Calculations on a neutral barium vacancy (site 2 of 2) in barium niobium chromium oxide Ba3NbCr2O9 in #164 (30-atom supercell, referenced to the pure elements) with r2SCAN+rVV10 (remark: doubtful: the cell isn't fully relaxed) yield a ΔE_f of 8.48 eV.
With rev-vdW-DF2, we obtain for a neutral strontium vacancy (next to 5 Ga and 3 Ir) in Sr-Ir-Ga compound Sr2IrGa2 in #12 (30-atom supercell, referenced to the pure elements) (remark: doubtful: it includes the strain energy of another functional's geometry) a ΔE_f of 2.44 eV.
With HSE06, we obtain for a neutral Ge vacancy (site 1 of 3) in Ge2Si in C2221 (24-atom cell, Ge-rich) (remark: doubtful: it includes the strain energy of another functional's geometry) a ΔE_f of 3.02 eV.
Calculations on a neutral lutetium vacancy in potassium lutetium oxide KLuO2 in #194 (32-atom supercell, referenced to the pure elements) with LDA (remark: doubtful: it includes the strain energy of another functional's geometry) yield a ΔE_f of 13.10 eV.